Simulation summary

Compound, Symmetry, System, Functional, Result
Ti₂CN, #141, "Fe_Ti defect, alloy with an ordered atomic arrangement", DFT-r2SCAN, net Bader charge of iron 1.21 e; local magnetic moment on Fe 3.27 μB; Ω_rel -0.2 Å³; minimum Fe-C distance 2.05 Å; minimum Fe-N distance 2.20 Å
ZrC, #225, "vacancy-assisted Fe migration, Zr-site substitutional–vacancy pair, vacancy also on the Zr site", DFT-r2SCAN, iron Bader net charge in the minimum-energy state 0.81 e; μ(Fe) in the lowest-energy state 2.35 μB; ground-state relaxation volume 3.4 Å³; d_min(Fe-C) in the lowest-energy configuration 1.80 Å